Crystal  Symmetry  System  Functional  Remark  Result
amorphous 3:1:1 indium-gallium-zinc oxide  -  Zn atom (bonded to 4 O; 2.52 Å from the defect) at interstitial H (charge -1; as a hydroxyl; nearest metals Zn at 2.3 Å, Zn at 2.5 Å, In at 2.5 Å, In at 2.8 Å and Ga at 3.0 Å)  r2SCAN  such values missed their lab check; a learned potential made the glass; metals trap two of the electrons, and in HSE06 such forms are almost never as stable as charge +1; includes a lasting rearrangement of the glass  quadrupole coupling C_Q of ⁶⁷Zn 29.0 MHz; field-gradient asymmetry η 0.47
gaseous GeCl2(OH)2  -  name: dichlorodihydroxygermane  ωB97X-D3(BJ)  -  zero-point energy 0.834 eV; lowest harmonic wavenumber 110 cm-1; highest harmonic wavenumber 3894 cm-1
alpha-AlF3  R-3c  Fe on Al's site  DD-RSH-CAM  a further charge may be stable; the carriers may be the host's own; a charge may not be stable; this method missed its lab check  highest stable charge 3 e
gaseous GaH(OMe)  -  name: hydrido(methoxo)gallium  ωB97M-V//ωB97X-D3(BJ)  -  change in the cation's energy on relaxing from the neutral's geometry -1.12 eV; change in the anion's energy on relaxing from the neutral's geometry -0.44 eV
hydroxyl-covered monoclinic ZrO$_2$($\bar{1}$11) with 4.5 bridged OH groups per nm²  -  band of the O-H stretch of OH bonded to two Zr (the higher in wavenumber of 2 such; one mode per cell) at the reacting site after the step O-H* + MoO2Cl2 → O-MoO2Cl* + HCl, lateral cell size 1.3 nm²  r2SCAN+rVV10  such values missed their lab check in r2SCAN+rVV10; the product may have lower forms  harmonic wavenumber 3832 cm-1; anharmonic wavenumber (Morse estimate) 3646 cm-1; harmonic wavenumber with D in place of H 2790 cm-1
dissociative electron ionisation of an isolated RuOF4 molecule giving neutral RuF4, O⁺ and 2 outgoing electrons  -  -  PBE0-D3(BJ)//ωB97X-D3(BJ)  not checked against measurements  thermochemical threshold energy at 0 K 17.01 eV
Mg in place of one Al atom 5.5 Å below the Al-terminated γ-TiAl(110) surface  -  indices of the four-atom cell  rev-vdW-DF2  -  height of Mg above the clean surface's top atoms -5.52 Å; displacement of Mg from the lattice site 0.03 Å; distance from Mg to the nearest Al 2.83 Å; distance from Mg to the nearest Ti 2.88 Å; Bader charge of Mg 1.36 e; largest displacement of a host atom 0.07 Å
W–O bond cleavage in WO$_2$(OH)-OWO$_2$OH (a cluster model of WO$_3$) by HCl in aqueous solution  -  microsolvated by 3 additional H2O, c(preassociated etchant) = 1 mol/L, entering ligand first adds to the metal center  B3LYP-D4/C-PCM  this method missed its lab check; rough, as its top isn't a saddle; the metal has fewer neighbors than in many solids, so may react far more easily than its film; the metal may hold too few waters; ωB97M-V's barriers on metals are below measured ones; forms with a further bridge, which can be much lower, were left out  Gibbs energy rise at 25 °C (between the two points that set ωB97M-V's barrier) 39.6 kJ/mol
low-density a-InGaZnO$_4$ (ρ = 4.75 g/cm³)  -  In atom (with a share of the trapped electrons; neighbours O at 2.01, 2.19 and 2.31 Å; nearest metal In at 2.72 Å; 2.7 Å from the defect) at interstitial H (charge -1; as a hydroxyl; nearest metals Zn at 2.6 Å, Zn at 2.6 Å, In at 2.7 Å, Ga at 2.8 Å and Ga at 3.1 Å)  r2SCAN  a learned potential made the glass; metals trap two of the electrons, and in HSE06 such forms are almost never as stable as charge +1  gain of s electrons in the atom's sphere (relative to the same atom without the defect) 0.15
Si (elemental silicon)  Fd$\bar{3}$m, no. 227  decohesion at a (111) layer of sulfur atoms substituting for silicon, S areal density 1.95 nm⁻², i.e. 1 per 4 in-plane primitive cells, uncharged cell, interlayer spacing 2.36 Å at the cut  PBEsol on rescaled r2SCAN geometries  not checked against measurements; may depend on the slab's thickness; less certain, as the guest may lift the face's reconstruction  change in the relaxed work of separation per S atom (its segregation energy from the crystal to the new surface, negative if it embrittles) -1.89 eV; relative change in the relaxed work of separation (from the pure crystal's) -20.9 %; relaxed work of separation (both faces together) 2.24 J/m²
decomposition of SiCl$_4$* into SiCl$_3$* and Cl* over Si/Ti-terminated TiSi$_2$(131) in the C54 phase (lattice constants ordered a < b < c)  -  -  r2SCAN+rVV10//rev-vdW-DF2  not checked against measurements  reaction energy (each species adsorbed separately) -2.41 eV
bare TiN(100) surface  -  O atom (bonded to O, and to Ti of the surface; one of 2 alike) of intact adsorbed O2, adsorption density 0.86 nm⁻²  PBEsol ΔSCF on r2SCAN+rVV10 geometries  not checked against measurements  core-level O 1s binding-energy shift (relative to O bonded to 2 H in gaseous H2O, after adding the adsorbate-free surface's work function) -5.77 eV
Cu (fcc) sigma-7 (321)[$\bar{1}$11] symmetric tilt grain boundary with Ti solute  -  substitutional at the most compressed Cu site, one solute per 0.96 nm²  r2SCAN  this method missed its lab check  segregation energy from a substitutional site in bulk Cu (negative if bound) 0.35 eV
beta-Si3N4  P63/m  Ge on N's site, charge -2, spin 1/2, on the N site with 3 Si at a mean 1.74 Å, about Cs symmetry, nucleus: Si with 4 N at 1.67 to 1.74 Å, 3.05 Å from the atom with the most spin, mean of 2 alike  PBEsol on HSE06 geometries  this charge is never the stable one; the isotropic part lacks core polarization  isotropic ²⁹Si hyperfine coupling a -115 MHz; axial ²⁹Si hyperfine coupling b (A∥ = a + 2b) -5.71 MHz
OH-terminated amorphous SiO$_2$ (4.1 OH nm⁻²)  -  reaction O-H* + CoCp2 → O-Co(C5H5)* + CpH (CoCp2 = bis(cyclopentadienyl)cobalt) at a full inhibitor layer of acetic acid (bound by AcOH + OH* → C2H3O2* + H2O; 3.4 per nm²), less one molecule per cell,, 1.45 nm² periodic slab, gas held at 10 Pa  transition-state theory on r2SCAN+rVV10  not checked against measurements; its electronic state is in doubt; one patch of a glass that a learned potential made; the slab has a lower form; with estimated vibrations  log10 of the net rate per site in s⁻¹, ignoring competing reactions (150 °C) -12.8; log10 of the net rate per site in s⁻¹, ignoring competing reactions (250 °C) -10.5; log10 of the net rate per site in s⁻¹, ignoring competing reactions (350 °C) -9.0
CH$_3$C(CH)C(CH$_2$)CH$_3$(a) → CH$_3$C(C)C(CH$_2$)CH$_3$(a) + H(a) on the (110) face of CsCl-prototype RuSi terminated by both Ru and Si  -  -  rev-vdW-DF2  this method missed its lab check  activation barrier from the adsorbed reactant 0.61 eV
Yb-doped polar orthorhombic HfO$_2$ (Pca2₁) with Yb on 6.25% of cation sites and charge-compensating vacancies on 1.56% of O sites  -  zero stress, single Hf$_{30}$Yb$_2$O$_{63}$ SQS, single domain, axis 1 ∥ long axis, axis 3 ∥ P (fluorite reference)  r2SCAN+rVV10  -  clamped-ion piezoelectric constant e33 0.58 C/m²; internal-strain part of the piezoelectric constant e33 -1.88 C/m²; clamped-ion elastic constant C33 445 GPa
SiC (carborundum)  F$\bar{4}$3m, no. 216  Zr substituting for Si at the (111) coherent twin boundary, ortho-twin, in the 0 charge state  HSE06 on r2SCAN geometries  not checked against measurements  segregation energy (on the site nearest the fault plane, negative if bound) 0.017 eV; segregation energy (on the lowest site near the fault, negative if bound) -0.210 eV
H$_2$(ads) on clean Mo(110)  -  0.89 intact molecules per nm²  r2SCAN+rVV10  at best metastable, as a reacted form is lower in r2SCAN+rVV10  shortest bond from adsorbate H to surface Mo 1.88 Å; largest change in H-H bond length on adsorption 0.128 Å
the gas-phase reaction HfCp2Cl2 + SiH(OSiH3)3 → Hf(Si(OSiH3)3)CpCl2 + CpH  -  second reactant: a molecular model of a hydride; surface modeled: silica  ωB97M-V//ωB97X-D3(BJ)  not checked against measurements  activation enthalpy at 298 K (from separated reactants, singlet path) 236.1 kJ/mol
surface dissociation step CH$_3$F* + * → CH$_3$* + F* on Ni/Si-terminated NiSi(111)  -  -  optB88-vdW//rev-vdW-DF2  the same calculation in rev-vdW-DF2 missed its lab check; a structure isn't fully relaxed  activation barrier from the adsorbed reactant 0.39 eV; energy of the transition state relative to the gas-phase reactant 0.10 eV
a-In-Ga-O (cation ratio In:Ga = 1:1)  -  O atom (bonded to 3 In; 3.66 Å from the defect) at an O vacancy (charge +2; the missing O was bonded to 2 In and 1 Ga; nearest metals In at 2.1 Å, In at 2.4 Å, Ga at 2.6 Å, Ga at 3.6 Å and In at 3.7 Å)  r2SCAN  not checked against measurements; a learned potential made the glass; includes a lasting rearrangement of the glass; without the cell's charged background, about 0.2 eV higher per unit of positive charge; with the core hole its sign may differ  initial-state O 1s binding-energy shift (relative to its element's mean in the defect-free film) -0.18 eV; initial-state O 1s binding-energy shift (relative to the same atom without the defect) -0.21 eV
K + Ni system (two neutral atoms in free space)  -  zero of energy at infinitely separated atoms, lowest electronic state obtained  scalar-relativistic LDA  not checked against measurements  interaction energy (1.8 Å apart) -1.020 eV; interaction energy (2 Å apart) -1.434 eV; interaction energy (2.2 Å apart) -1.583 eV
supported Ir_5 cluster on bare WC(0001), W-terminated  -  putative global minimum, unreacted with the surface  r2SCAN+rVV10  this method missed its lab check; a larger cell may hold a lower, longer shape  binding energy per atom against isolated adatoms (positive if bound) 0.29 eV; energy to detach one atom as an isolated adatom 0.41 eV; energy per atom relative to the bulk metal -0.05 eV; binding energy per atom against free atoms (positive if bound) 7.63 eV; energy to split into adsorbed clusters of 3 and 2 atoms 0.78 eV
Rh(CH$_2$CHCH$_2$)$_3$ on CH$_2$CHCH$_2$-precovered Rh(111) (3.2 CH$_2$CHCH$_2$/nm²)  -  simulation cell of 1.57 nm² in the surface plane  RPBE//rev-vdW-DF2  the same calculation in rev-vdW-DF2 missed its lab check on clean surfaces  adsorption energy (negative if bound) 0.25 eV
bulk crystalline NiF$_2$  P42/mnm  etch reaction NiF2(s) + 2 CH4(g) → Ni(CH3)2(g) + 2 HF(g)  RPBE//r2SCAN+rVV10  only r2SCAN+rVV10 has a lab check's verdict; another spin state is close in energy  overall reaction energy per atom removed 3.54 eV
antipolar o-HfO$_2$ (100) film (Pbca, freestanding, 6 cation layers thick)  -  orientation given for a 10.0 × 5.2 × 5.0 Å bulk cell, 1×2 slab cell, adsorbate-free  r2SCAN+rVV10  not checked against measurements  spacing between cation layers 1 and 2 (counted from the surface, mean of both faces) 2.325 Å; spacing between cation layers 2 and 3 (counted from the surface, mean of both faces) 2.707 Å; spacing between cation layers 3 and 4 (counted from the surface, mean of both faces) 2.297 Å
HfZrO4  P-1  F on O's site, an ordered alloy, on the 2i site with 1 Hf + 2 Zr + 1 O neighbours at a mean 2.20 Å, with the pure elements as reservoirs  r2SCAN with HSE06 band edges  not checked against measurements  formation energy with Fermi level in mid gap -1.03 eV; most stable charge with Fermi level in mid gap 1 e
a single W adatom on one layer of pseudomorphic Pt on Ru(0001)  -  -  r2SCAN+rVV10  this method missed its lab check on metal adatoms; the added element's arrangement is assumed  adsorption energy from the free atom (negative if bound) -4.390 eV
CsCl-type NiAl Σ3 (112)[1$\bar{1}$0] symmetric tilt boundary with Mn replacing Ni  -  with 1.24 solute atoms per square nanometre  RPBE  not checked against measurements  segregation energy from the same sort of site in bulk NiAl (negative if bound) (most stable site) -0.25 eV
gas-phase reaction Ga(NEtMe)3 + H2O → Ga(NEtMe)2(OH) + HNEtMe  -  -  r2SCAN-D4//PBE0-D3(BJ)  not checked against measurements; the saddle lies below the separated products; the reactants first form a complex; the barrier from the reactants' complex may be much higher  activation enthalpy at 298 K (one step, from separated reactants) -39.3 kJ/mol
W2CoB2  Immm  r2SCAN structure, axes a < b < c  LAK + Boltzmann transport with a constant mean free path  not checked against measurements  transverse orbital magnetoresistance Δρ/ρ (averaged over three axes, with field times mean free path at 100 T nm) 1.1 %; transverse orbital magnetoresistance Δρ/ρ (averaged over three axes, with field times mean free path at 1000 T nm) 34 %; longitudinal orbital magnetoresistance Δρ/ρ (averaged over three axes, with field times mean free path at 100 T nm) 0.44 %; longitudinal orbital magnetoresistance Δρ/ρ (averaged over three axes, with field times mean free path at 1000 T nm) 14 %